V_O defect in the TiN(001)–a-Ta$_{2}$O$_{5}$–TiN(001) sandwich, 9.0 Å from the electrode's outer plane at interface 1, in the amorphous Ta2O5, at a site bonded to 3 Ta, 8.6×10¹³ per cm² by HSE06 (remark: one site in one model; only metastable here) => q at E$_{F}$ of the electrode 0.00 e, Bader charge transfer from defect to electrode, in electrons gained by the electrode -0.02, smallest Ta-Ta separation across the vacancy 3.54 angstrom
H on O's site in a stack of amorphous SiO2 between Mo(110) electrodes with 1.8 more O per nm², 9.2 Å from the electrode's outer plane at interface 1, in the amorphous SiO2, at a site bonded to 2 Si, 8.9×10¹³ per cm² by HSE06 (remark: one site in one model) => q at E$_{F}$ of the electrode 0.00 e, Bader charge transfer from defect to electrode, in electrons gained by the electrode -0.01, shortest bond distance from the H atom, to a neighboring Si 1.45 angstrom, Bader charge of the H atom -0.68 e
O vacancy in a stack of amorphous HfO2 and amorphous SiO2 between TiN(001) electrodes with 1.7 more O per nm², 6.5 Å from the electrode's outer plane at interface 2 (with the amorphous SiO2), in the amorphous SiO2, at a site bonded to 2 Si, 8.6×10¹³ per cm² by LAK (remark: one site in one model) => q at E$_{F}$ of the electrode 0.00 e
V_O in TaN(001)/a-SiO$_{2}$/TaN(001) with 4.0×10¹⁴ cm⁻² extra O, 5.9 Å from the electrode's outer plane at interface 1, in the amorphous SiO2, at a site bonded to 2 Si, 8.0×10¹³ per cm² by r²SCAN (remark: one site in one model) => q at E$_{F}$ of the electrode 0.00 e, Bader charge transfer from defect to electrode, in electrons gained by the electrode 0.00, smallest Si-Si separation across the vacancy 2.18 angstrom
V_O defect in the Ti$_{3}$AlC(001)–a-HfO$_{2}$–Ti$_{3}$AlC(001) sandwich, 7.4 Å from the electrode's outer plane at interface 2, in the amorphous HfO2, at a site bonded to 3 Hf, 7.2×10¹³ per cm² by r²SCAN (remark: one site in one model; the oxide holds a little charge at the Fermi level) => q at E$_{F}$ of the electrode 0.00 e
ruthenium-electrode stack, Ru(0001)/a-Al$_{2}$O$_{3}$/Ru(0001), with one oxygen vacancy, 5.4 Å from the electrode's outer plane at interface 1, in the amorphous Al2O3, at a site bonded to 3 Al, 10.5×10¹³ per cm² by r²SCAN (remark: one site in one model; only metastable here; another charge is nearly as low) => q at E$_{F}$ of the electrode 0.00 e, Bader charge transfer from defect to electrode, in electrons gained by the electrode 0.02, smallest Al-Al separation across the vacancy 2.73 angstrom
an O vacancy in a stack of amorphous HfO2 between TiN(001) electrodes with 5.2 more O per nm², 7.8 Å from the electrode's outer plane at interface 1, in the amorphous HfO2, at a site bonded to 4 Hf, 8.6×10¹³ per cm² by r²SCAN (remark: one site in one model; the defect moves or rebonds away from this site; includes another atom's leaving its site) => q at E$_{F}$ of the electrode 2 e, Bader charge transfer from defect to electrode, in electrons gained by the electrode 0.63, smallest Hf-Hf separation across the vacancy 3.38 angstrom
V_O in TiN(001)/m-ZrO$_{2}$(010)/TiN(001) with 5.5×10¹⁴ cm⁻² extra O, 7.1 Å from the electrode's outer plane at interface 2, in the monoclinic ZrO2, at a site bonded to 4 Zr, 9.2×10¹³ per cm² by LAK (remark: one site in one model; another charge is nearly as low) => q at E$_{F}$ of the electrode 1 e, Bader charge transfer from defect to electrode, in electrons gained by the electrode 0.37
interstitial H atom in a symmetric Pt(111)/amorphous Al$_{2}$O$_{3}$/Pt(111) structure, 8.7 Å from the electrode's outer plane at interface 1, in the amorphous Al2O3, 9.9×10¹³ per cm² by LAK (remark: one site in one model; run without spin) => q at E$_{F}$ of the electrode 1 e, Bader charge transfer from defect to electrode, in electrons gained by the electrode 0.55, Bader charge of the H atom 0.63 e
V_O in TiN(001)/a-Al$_{2}$O$_{3}$/TiN(001) with 5.2×10¹⁴ cm⁻² extra O, 5.9 Å from the electrode's outer plane at interface 1, in the amorphous Al2O3, at a site bonded to 3 Al, 8.6×10¹³ per cm² by r²SCAN (remark: one site in one model) => q at E$_{F}$ of the electrode 2 e, Bader charge transfer from defect to electrode, in electrons gained by the electrode 0.66, smallest Al-Al separation across the vacancy 4.17 angstrom
O vacancy in an m-HfO$_{2}$(010) stack contacted on both sides by Mo(110) electrodes, 6.2 Å from the electrode's outer plane at interface 1, in the monoclinic HfO2, at a site bonded to 3 Hf, 9.4×10¹³ per cm² by r²SCAN (remark: one site in one model; only metastable here; another charge is nearly as low) => q at E$_{F}$ of the electrode 1 e, Bader charge transfer from defect to electrode, in electrons gained by the electrode 0.22, smallest Hf-Hf separation across the vacancy 3.52 angstrom
substitutional La at the Hf site in amorphous HfO$_{2}$ between two Ru(0001) electrodes, 9.4 Å from the electrode's outer plane at interface 2, in the amorphous HfO2, at a site bonded to 7 O, 10.5×10¹³ per cm² by LAK (remark: one site in one model) => q at E$_{F}$ of the electrode -1 e, Bader charge transfer from defect to electrode, in electrons gained by the electrode -0.40, Bader charge of the La atom 2.21 e
interstitial H atom in a symmetric Pt(111)/amorphous ZrO$_{2}$/Pt(111) structure, 7.8 Å from the electrode's outer plane at interface 2, in the amorphous ZrO2, 9.9×10¹³ per cm² by HSE06 (remark: one site in one model; run without spin) => q at E$_{F}$ of the electrode 1 e, Bader charge transfer from defect to electrode, in electrons gained by the electrode 0.42, shortest bond distance from the H atom, to a neighboring O 0.970 angstrom, Bader charge of the H atom 0.61 e
V_O in TiN(111)/o-Hf$_{0.5}$Zr$_{0.5}$O$_{2}$/TiN(111) with 5.6 excess O/nm², 6.3 Å from the electrode's outer plane at interface 1, in the orthorhombic Hf0.5Zr0.5O2, at a site bonded to 2 Hf + 2 Zr, 6.3×10¹³ per cm² by HSE06 (remark: one site in one model; another charge is nearly as low; includes a false magnetism of the electrode) => q at E$_{F}$ of the electrode -2 e, Bader charge transfer from defect to electrode, in electrons gained by the electrode -0.91, minimum Zr–Hf separation across the vacancy 3.34 angstrom
H_i in the Ru(0001)-electrode/amorphous SiO$_{2}$/Ru(0001)-electrode stack with 1.1 nm⁻² of excess O, 9.7 Å from the electrode's outer plane at interface 1, in the amorphous SiO2, 10.5×10¹³ per cm² by r²SCAN (remark: one site in one model) => q at E$_{F}$ of the electrode 1 e, Bader charge transfer from defect to electrode, in electrons gained by the electrode 0.55, Bader charge of the H atom 0.67 e, shortest bond distance from the H atom, to a neighboring O 1.04 angstrom
O vacancy in a stack of amorphous HfO$_{2}$ sandwiched between W(110) electrodes, with an excess of 6.2 O per nm², 8.0 Å from the electrode's outer plane at interface 2, in the amorphous HfO2, at a site bonded to 3 Hf, 8.8×10¹³ per cm² by r²SCAN (remark: one site in one model) => q at E$_{F}$ of the electrode 0.00 e, Bader charge transfer from defect to electrode, in electrons gained by the electrode -0.03, smallest Hf-Hf separation across the vacancy 3.36 angstrom